According to r2SCAN+rVV10, LiBeSb in R3m has a formation energy of -0.33 eV atom⁻¹.

According to DFT-r2SCAN, YIr2O6 in P-31m has a formation energy of -1.66 eV atom⁻¹.

According to r2SCAN+D4, Ga5Bi2 in R-3m has a formation energy of 0.15 eV atom⁻¹.

According to DFT-r2SCAN, GeNbSe in P4/nmm has a formation energy of -0.57 eV atom⁻¹.

At the DFT-r2SCAN level, CuAl3Sb2Te2 in P-4m2 shows a formation energy of -0.34 eV atom⁻¹.

According to DFT-r2SCAN, K2CuVSe2S2 in Fdd2 has a formation energy of -1.11 eV atom⁻¹.

According to DFT-r2SCAN, Ba3LaTi4O12 in P63/mmc has a formation energy of -3.44 eV atom⁻¹.

According to r2SCAN+rVV10, K5Li2Sr2Te3 in P-3m1 has a formation energy of -0.93 eV atom⁻¹.